First-principles data

Q: What does GGA-PBEsol give for InGa2N3 (space group I-4m2, tetragonal)?
A: The average volume per atom is 13 Å³/atom.